Within PBEsol on HSE06 bands, electrons in rutile GeO2 (space group P42/mnm) is found to have a m*_cond ∥ a at room temperature of 0.31 m0 and a transport effective mass in the c direction at room temperature of 0.24 m0.
Within PBEsol on HSE06 bands with spin–orbit coupling, holes in chalcopyrite ZnSiP2 (space group I-42d) (remark: The power factor isn't converged with the carriers' mesh of wavevectors) is found to have a m*_cond ∥ a at room temperature of 0.54 m0 and a transport effective mass in the c direction at room temperature of 0.44 m0.
Electrons in wurtzite BP (space group P63mc) was studied in PBEsol on HSE06 bands, where its m*_cond ∥ a at room temperature equals 0.41 m0 and its transport effective mass in the c direction at room temperature equals 0.24 m0.
Within PBEsol on HSE06 bands, n-type carriers in 4H-silicon carbide (space group P63mc, hexagonal) (remark: The power factor isn't converged with the carriers' mesh of wavevectors) is found to have a m*_cond ∥ a at room temperature of 0.38 m0 and a transport effective mass in the c direction at room temperature of 0.33 m0.
Within PBEsol on HSE06 bands with spin–orbit coupling, p-type carriers in ordered Hf0.25Zr0.75O2 (space group I-42m, tetragonal) (remark: At their thermal speed the carriers would travel less than 0.5 nm between collisions, so transport in bands, which the calculation assumes, doesn't hold) is found to have a m*_cond ∥ a at room temperature of 2.7 m0 and a transport effective mass in the c direction at room temperature of 1.3 m0.
Within PBEsol on HSE06 bands with spin–orbit coupling, p-type carriers in gamma-indium monoselenide (space group R3m, rhombohedral) is found to have a m*_cond ∥ a at room temperature of 1.4 m0 and a transport effective mass in the c direction at room temperature of 0.13 m0.
P-type carriers in chalcopyrite magnesium silicon phosphide was studied in PBEsol on HSE06 bands with spin–orbit coupling, where its m*_cond ∥ a at room temperature equals 0.65 m0 and its transport effective mass in the c direction at room temperature equals 0.37 m0.
Within PBEsol on HSE06 bands with spin–orbit coupling, electrons in α-GeSe (space group Pnma) (remark: Along at least one direction, the mobility isn't converged) is found to have a m*_cond ∥ a at room temperature of 0.31 m0, a m*_cond ∥ b at room temperature of 0.97 m0 and a transport effective mass in the c direction at room temperature of 0.85 m0.
P-type carriers in orthorhombic magnesium silicon nitride (space group Pna21, orthorhombic) was studied in PBEsol on HSE06 bands, where its m*_cond ∥ a at room temperature equals 3.0 m0, its m*_cond ∥ b at room temperature equals 2.0 m0 and its transport effective mass in the c direction at room temperature equals 1.0 m0.
Within PBEsol on HSE06 bands, n-type carriers in 2H-copper aluminum oxide is found to have a m*_cond ∥ a at room temperature of 1.2 m0 and a transport effective mass in the c direction at room temperature of 0.39 m0.
P-type carriers in ilmenite-type calcium stannate was studied in PBEsol on HSE06 bands (remark: The power factor isn't converged with the carriers' mesh of wavevectors; At their thermal speed the carriers would travel less than 0.5 nm between collisions, so transport in bands, which the calculation assumes, doesn't hold), where its m*_cond ∥ a at room temperature equals 3.3 m0 and its transport effective mass in the c direction at room temperature equals 5.4 m0.
Within PBEsol on HSE06 bands, n-type carriers in chalcopyrite copper gallium sulfide (space group I-42d, tetragonal) is found to have a m*_cond ∥ a at room temperature of 0.21 m0 and a transport effective mass in the c direction at room temperature of 0.20 m0.
N-type carriers in wurtzite-derived Zn2PN3 was studied in PBEsol on HSE06 bands (remark: Along at least one direction, the mobility isn't converged), where its m*_cond ∥ a at room temperature equals 0.39 m0, its m*_cond ∥ b at room temperature equals 0.34 m0 and its transport effective mass in the c direction at room temperature equals 0.32 m0.
P-type carriers in ordered Ga0.5Al0.5N (space group Pmc21, orthorhombic) was studied in PBEsol on HSE06 bands with spin–orbit coupling, where its m*_cond ∥ a at room temperature equals 1.8 m0, its m*_cond ∥ b at room temperature equals 2.9 m0 and its transport effective mass in the c direction at room temperature equals 1.2 m0.